PBE predicts that trigonal La9Mn2I8 (P-3m1) has a calculated band gap of 0.00 eV.
r²SCAN gives monoclinic Ni2TiS4 (C2/m) a calculated band gap of 0.00 eV.
r2SCANh gives orthorhombic aluminum oxyfluoride (Pmn21) a calculated band gap of 6.42 eV.
HSE06 gives tetragonal actinium oxychloride (P4/nmm) a calculated band gap of 5.69 eV.
r²SCAN gives PtGaAl (F-43m) a calculated band gap of 0.00 eV.
HSE06 gives orthorhombic CdPoO3 (Pna21) a calculated band gap of 3.93 eV.
HSE06 gives tetragonal Mg3SiS4Br2 (I41/amd) a calculated band gap of 3.01 eV.
r²SCAN gives tetragonal SrBeO2 (I-42d) a calculated band gap of 5.34 eV.
r2SCANh predicts that Y3CuSnS7 (P63) has a calculated band gap of 2.53 eV.
HSE06 gives ZrNbTe2I2 (Imm2) a calculated band gap of 1.10 eV.
r2SCANh predicts that CsAlTiS4 (I-4) has a calculated band gap of 2.92 eV.
DD-r2SCANH with spin-orbit coupling predicts that Cs2KAs (P63/mmc) has a calculated band gap of 1.00 eV.